Compound	System	Theory	Remark	Shortest bond length Si-N [Å]	Longest bond length Si-N [Å]
NH2/NH-terminated a-Si3N4 (4.3 NH2 nm⁻², 4.3 NH nm⁻²)	surface Si atom (bonded to 4 N; 3.6 Å below the adsorbate-free surface's top heavy atom) beside intact adsorbed RuO4, adsorbed at a surface density of 0.86 × 10¹⁴ per cm²	r2SCAN+rVV10	one small patch, and a learned potential made the glass; the surface is metastable, as it has a lower form; a bond of the surface opens	1.73	1.76